Computed values

compound	symmetry	theory	remark	result
Pa(BH4)3	Fm-3c	DFT (r2SCAN)	-	Pa 6d orbital occupancy per atom 1.7; centroid of the occupied Pa 6d PDOS (E$_{VBM}$ = 0) -7.08 eV; Pa 5f orbital occupancy per atom 2.2; centroid of the occupied Pa 5f PDOS (E$_{VBM}$ = 0) -0.55 eV; B 2p orbital occupancy per atom 2.6; centroid of the occupied B 2p PDOS (E$_{VBM}$ = 0) -5.97 eV
Ba$_{2}$Ir$_{4}$Sn$_{3}$Sb	P$\bar{4}$m2	DFT (r2SCAN)	-	mean Ba Bader volume 24.3 Å³; mean Ir Bader volume 25.6 Å³; mean Sn Bader volume 19.9 Å³; mean Sb Bader volume 21.6 Å³
TlLuS$_{2}$	P6$_{3}$/mmc	r2SCAN+rVV10	-	principal EFG component V$_{zz}$ at the Tl site -9.15 ×10²¹ V/m²; (V$_{xx}$ − V$_{yy}$)/V$_{zz}$ at the Tl site 0.00; principal EFG component V$_{zz}$ at the Lu site 2.81 ×10²¹ V/m²; (V$_{xx}$ − V$_{yy}$)/V$_{zz}$ at the Lu site 0.00; magnitude of e²qQ/h at the Lu site 237 MHz; highest NQR transition frequency for Lu 50.8 MHz
FeNiRh2Pt	P21/m	DFT (r2SCAN)	-	Fe 3d orbital occupancy per atom 6.5; E$_{F}$-referenced center of mass of the occupied Fe 3d partial DOS -3.64 eV; Ni 3d orbital occupancy per atom 8.7; E$_{F}$-referenced center of mass of the occupied Ni 3d partial DOS -2.15 eV; Rh 4d orbital occupancy per atom 8.3; E$_{F}$-referenced center of mass of the occupied Rh 4d partial DOS -2.84 eV
Zr$_{3}$Ir$_{2}$In$_{3}$	P$\bar{6}$2m	DFT (r2SCAN)	metallic, and in good metals electrons carry most of the heat	κ$_{e}$ (Wiedemann–Franz, 300 K) 27 W/mK; K/G 2.18; longitudinal sound velocity v$_{L}$ 4.61 km/s; transverse acoustic velocity 2.46 km/s; Debye sound velocity v$_{D}$ 2.75 km/s; Debye temperature θ$_{D}$ 300 K; glass limit of κ$_{lat}$ 0.72 W/mK
Ba$_{8}$Pt$_{3}$Au	R$\bar{3}$m	r2SCAN+rVV10	-	average Bader charge of Ba 0.87 e; average Bader charge of Pt -1.79 e; average Bader charge of Au -1.54 e
Mn$_{2}$Ni$_{2}$IrPtAl$_{2}$	P$\bar{4}$m2	DFT (r2SCAN)	-	shortest Ir–Al distance 2.57 Å; shortest Ni–Al distance 2.57 Å; shortest Mn–Ni distance 2.58 Å; shortest Mn–Pt distance 2.59 Å
GdNa3Br6	P21/c	r2SCAN+rVV10	-	band gap pressure coefficient 15.8 meV/GPa; calculated bandgap volume deformation potential α$_{V}$ -0.33 eV; calculated dE_g^dir/d ln V -0.49 eV; fractional change in magnetic moment per fractional change in volume 0.01; bulk modulus (K) 20.6 GPa
PbVO(PO$_{4}$)	P$\bar{1}$	hybrid DFT (HSE06)	-	calculated lowest direct bandgap 3.01 eV; calculated fundamental gap including spin–orbit effects 2.92 eV
K2Cu2PuSe4	C2/m	r2SCAN+rVV10	-	mean K Bader volume 21.0 Å³; mean Cu Bader volume 14.1 Å³; mean Pu Bader volume 19.7 Å³; mean Se Bader volume 32.5 Å³
Tl$_{4}$PbTe$_{3}$	I4/mcm	r2SCAN+rVV10	-	band gap pressure coefficient -64.1 meV/GPa; calculated bandgap volume deformation potential α$_{V}$ 2.12 eV; calculated dE_g^dir/d ln V 2.12 eV; bulk modulus (K) 33.0 GPa
Sc$_{2}$ZrPtO	P4/mmm	DFT (r2SCAN)	-	mean Sc Bader volume 10.8 Å³; mean Zr Bader volume 14.8 Å³; mean Pt Bader volume 34.4 Å³; mean O Bader volume 10.6 Å³
zinc peroxide (ZnO$_{2}$)	Pa$\bar{3}$	DFT (r2SCAN)	-	principal EFG component V$_{zz}$ at the Zn site 0.31 ×10²¹ V/m²; (V$_{xx}$ − V$_{yy}$)/V$_{zz}$ at the Zn site 0.00; magnitude of e²qQ/h at the Zn site 0.925 MHz; highest NQR transition frequency for Zn 0.277 MHz; principal EFG component V$_{zz}$ at the O site 28.6 ×10²¹ V/m²; (V$_{xx}$ − V$_{yy}$)/V$_{zz}$ at the O site 0.00
Fr2CeAgBr6	Fm-3m	r2SCAN+U	-	J$_{s}$ 0.031 T
tulameenite (FePt$_{2}$Cu)	-	DFT (r2SCAN)	-	max. atomic-sphere spin moment m$_{s}$ 3.50 μ_B
Hf$_{2}$PdP$_{2}$	P6$_{3}$/mmc	DFT (r2SCAN)	-	average imaginary part of the interband relative permittivity (800–2500 nm) 33